{"formula": "Cd2 Hg1 Se1 Te2(11-20) slab", "sg": "P3m1", "case": "6.8 Å film", "xc": "SCAN", "computed direct gap Eg,dir [eV]": 1.224}